compound & symmetry & functional & mean distance from Cl to its 11 nearest neighbours [Å] \\
\hline
Rb2HOCl & P21/m & DFT-r2SCAN & 3.400 \\